We ran DFT-r2SCAN on ordered Al0.25In0.25Ga0.5OF in Amm2 and found that its frequency of the highest optical mode at Γ in the computed cell is 761.5 cm-1 and its energy of mixing ΔE_mix (reference states: AlGa3O4F4 and AlIn3O4F4, both in space group P3m1) is 30.37 meV/atom.

When elpasolite AlLiK2H6 ((001) biaxial strain, ε∥ = +1.6%, ε⊥ = 0) is calculated with HSEsol, the theoretical band-gap energy is 3.24 eV.

When AlGaO3 in R3m (at 1 GPa) is calculated with r²SCAN+D3(BJ), the lowest optical phonon frequency at Γ (imaginary shown as negative) is 144.2 cm-1, the lattice thermal conductivity (κxx + κyy + κzz)/3 at 300 K is 6.487 W/mK, the in-plane (⊥ c) lattice thermal conductivity at 300 K is 6.134 W/mK, the lattice thermal conductivity in the c direction at 300 K is 7.193 W/mK and the mean κ_lat of the monoisotopic crystal at T = 300 K is 6.506 W/mK.

When Ag2SiTe3 in Cmc2_1 is calculated with DFT-r2SCAN (remark: without LO-TO splitting), the highest phonon wavenumber at q = 0 (without LO–TO splitting) is 366 cm-1.

When Ga2BN2P in Imm2 is calculated with HSE12s, the theoretical band-gap energy is 2.16 eV.

When InHgI in F-43m is calculated with DFT-PBEsol, the cell volume per atom is 37.4 Å³ per atom.

We ran DFT-PBEsol on Al2GaAs2Sb in I-4m2 and found that its elastic constant C13 is 47.11 GPa, its elastic constant C33 is 97.68 GPa, its elastic constant C44 is 44.91 GPa, its ν (Hill average) is 0.263, its HV (empirical estimate) is 5.411 GPa and its polycrystalline longitudinal sound velocity is 5.027 km s⁻¹.

We ran OFR2 on PtLaAs in I4_1md and found that its cell volume per atom is 22.2 Å³ per atom.

When HgPb2SeS2 in C2/c is calculated with DFT-HSE06, the theoretical band-gap energy is 1.34 eV.

We ran DFT-HSE06 on GaLiSeS in I2_12_12_1 (under biaxial strain of -1.5% in the (001) plane) and found that its cell volume per atom is 21.4 Å³ per atom.

When ZnAgCuSiS4 in I-4 is calculated with DFT-r2SCAN, the formation enthalpy is -0.63 eV/atom.

We ran rVV10 on Rh3P3I5Cl in P31m and found that its formation enthalpy is -0.55 eV/atom.

We ran DFT-HSE06 on CeNa2CsCl6 in R3 and found that its magnetization M is 0.10 μB per atom.

We ran MS-B86bl on Sb2GaN2As in P3m1 (remark: doubtful: the gap is so narrow that the bands may be inverted) and found that its harmonic mean of the directional hole effective masses is 0.377 m_0.

When SrS3 in P-42_1m is calculated with optB88-vdW, the formation enthalpy is -1.27 eV/atom.

We ran DFT (LDA) on NiNb3 in Pm-3n and found that its theoretical band-gap energy is 0.00 eV.